Compound; Case; Method; Remark; Initial-state Zn 1s binding-energy shift (relative to its element's mean in the defect-free film) [eV]; Initial-state Zn 1s binding-energy shift (relative to the same atom without the defect) [eV]
amorphous InGaZnO4; "Zn atom (bonded to 4 O; 2.97 Å from the defect) at an O vacancy (charge +2; the missing O was bonded to 1 Ga and 2 Zn; nearest metals Zn at 2.3 Å, Zn at 3.0 Å, Ga at 3.4 Å, Zn at 3.5 Å and Ga at 3.6 Å)"; r2SCAN; "not checked against measurements; a learned potential made the glass; includes a lasting rearrangement of the glass; without the cell's charged background, about 0.2 eV higher per unit of positive charge; with the core hole its sign may differ"; -0.06; 0.04
amorphous In-Ga-Zn oxide (In:Ga:Zn = 1:1:4); "Zn atom (bonded to 4 O; 2.85 Å from the defect) at an O vacancy holding one H (charge +1; as H on metal; the missing O was bonded to 1 Ga and 2 Zn; nearest metals Ga at 1.7 Å, Zn at 1.9 Å, Zn at 2.9 Å, Ga at 3.4 Å and Zn at 3.4 Å)"; r2SCAN; "not checked against measurements; a learned potential made the glass; without the cell's charged background, about 0.2 eV higher per unit of positive charge; with the core hole its sign may differ"; 0.63; 0.72
amorphous In-Ga-Zn-O (In:Ga:Zn = 5:1:6); "Zn atom (bonded to 4 O; 2.41 Å from the defect) at interstitial H (charge -1; as a hydroxyl; nearest metals Zn at 2.4 Å, Zn at 2.5 Å, In at 2.7 Å, Zn at 2.9 Å and Zn at 3.3 Å)"; r2SCAN; "not checked against measurements; a learned potential made the glass; it may ionize in a larger cell; metals trap two of the electrons, and in HSE06 such forms are almost never as stable as charge +1; without the cell's charged background, about 0.2 eV higher per unit of positive charge; with the core hole its sign may differ"; 0.08; 0.05
amorphous In-Ga-Zn-O (In:Ga:Zn = 1:1:2); "Zn atom (bonded to 4 O; 3.08 Å from the defect) at an O vacancy (charge +2; the missing O was bonded to 2 Ga and 1 Zn; nearest metals Ga at 2.1 Å, Zn at 2.4 Å, Zn at 3.1 Å, Ga at 3.2 Å and Zn at 3.5 Å)"; r2SCAN; "not checked against measurements; a learned potential made the glass; without the cell's charged background, about 0.2 eV higher per unit of positive charge; with the core hole its sign may differ"; 0.03; 0.07
amorphous In-Ga-Zn oxide (In:Ga:Zn = 1:3:6); "Zn atom (bonded to 4 O; 3.97 Å from the defect) at an O vacancy holding one H (charge +1; as H on metal; the missing O was bonded to 1 Ga and 3 Zn; nearest metals Ga at 1.7 Å, Zn at 2.1 Å, Zn at 2.4 Å, Zn at 2.8 Å and Zn at 3.3 Å)"; r2SCAN; "not checked against measurements; a learned potential made the glass; without the cell's charged background, about 0.2 eV higher per unit of positive charge; with the core hole its sign may differ"; 0.36; -0.01